Calculated properties

one Mn atom on free-standing monolayer h-BN with a four-atom hole (one N and its three neighbours) whose 6 rim atoms each carry one H (at the transition state for passing through) was studied in r2SCAN+rVV10, where its distance from the sheet's mid-plane equals 0.00 Å, its Bader partial charge of manganese equals 0.28 e, its Hirshfeld spin moment of Mn equals 4.49 μB, its total magnetization equals 5 μB, its shortest Mn–N distance d_min equals 2.15 Å and its deformation energy of the sheet equals 0.83 eV.
Within r2SCAN meta-GGA, diffusion of the Al vacancy along the coincidence interface of Al3Sc(111) with N-terminated TiN(111) (1:4 surface unit cells, twist angle 0°, in-plane strain in TiN of -3.4% and -3.4%) (remark: this method missed its lab check; an idealized interface) is found to have an E_m along [101̄] of 1.28 eV, an E_m along [1̄21̄] of 1.28 eV, a lowest-direction migration energy relative to bulk of 0.23 eV and a migration barrier in the easiest direction minus the bulk's, plus the segregation energy of -0.25 eV.
Within rev-vdW-DF2, the reaction Ti(CH3NCH2)(N(CH3)2)Cl2* → Ti(N(CH3)2)Cl2* + CH3NCH2* on Al-terminated γ-TiAl(110) (remark: this method missed its lab check) is found to have an activation barrier relative to the adsorbed reactant of 0.63 eV.
A free-standing 5.07 nm thick (111) film of aluminium (Fm3̄m) (22-atomic-layer film with current flowing along [12̄1] at 300 K) was studied in RPBE on rescaled r2SCAN geometries (remark: not checked against measurements), where its ballistic conductance per unit width at E − E_F = -0.2 eV equals 79.1 G₀/nm, its ballistic conductance per unit width at E − E_F = -0.1 eV equals 79.1 G₀/nm, its ballistic conductance per unit width at E − E_F = +0.1 eV equals 79.6 G₀/nm and its ballistic conductance per unit width at E − E_F = +0.2 eV equals 80.2 G₀/nm.